DFT results

## C15 TiCo2 (Fd-3m), Mn substituting for Co, 1 in 16
PBEsol results
remark: doubtful: the average over energy may be far from the value at the Fermi level itself, and can even change the other way
DOS within ~0.4 eV of E_F: 1.381 states/eV per atom

## Ca3Pd8Au (R3m)
PBEsol results
DOS within ~0.4 eV of E_F: 0.547 states/eV per atom

## 9R-BaRuO3 (R-3m), As_O defect (site 1 of 2), sublattice concentration 1/18
HSE06 results
remark: doubtful: this method may have relaxed the cell to another structure than the given one
DOS within ~0.4 eV of E_F: 0.215 states/eV per atom

## fluorite-type PtSn2 (Fm-3m), Y substituting for Pt, 1 in 8
r²SCAN results
DOS within ~0.4 eV of E_F: 0.371 states/eV per atom

## Ni2Al (Pnma)
PBEsol results
DOS within ~0.4 eV of E_F: 0.617 states/eV per atom

## MgNiN (P4_2/mmc), Mn_Mg defect, sublattice concentration 1/8
PBEsol results
DOS within ~0.4 eV of E_F: 0.581 states/eV per atom
net μ_spin per cell: 0.093 μ_B
maximum spin magnetic moment on a single atom: 2.346 μ_B
spin polarization P close to the Fermi level: -7.10 %

## WV3SeTe7 (R3m), W_Te[0] defect (site 6 of 7), 36-atom simulation cell
SOGGA results
DOS within ~0.4 eV of E_F: 0.511 states/eV per atom
spin polarization P close to the Fermi level: -8.08 %
net μ_spin per cell: 4.947 μ_B
maximum spin magnetic moment on a single atom: 0.903 μ_B

## WMoGe2Si2 (Amm2), Mn_W defect, sublattice concentration 1/6
PBEsol results
DOS within ~0.4 eV of E_F: 0.223 states/eV per atom
spin polarization P close to the Fermi level: 5.21 %
net μ_spin per cell: 0.332 μ_B
maximum spin magnetic moment on a single atom: 0.288 μ_B

## Sr2Pt4GaAl3 (C222)
HSE06 results
DOS within ~0.4 eV of E_F: 0.385 states/eV per atom

## TiMo7 (P2/m), v_Mo[0] defect (site 1 of 4), 32-atom simulation cell
r²SCAN results
DOS within ~0.4 eV of E_F: 0.680 states/eV per atom

## Nb13Rh3 (Amm2), v_Nb[0] defect (site 5 of 7), 32-atom simulation cell
HSE06 results
DOS within ~0.4 eV of E_F: 0.697 states/eV per atom

## Sc5As4Se (Immm), v_Sc[0] defect (site 1 of 3), 30-atom simulation cell
r2SCAN+D3(BJ) results
DOS within ~0.4 eV of E_F: 0.133 states/eV per atom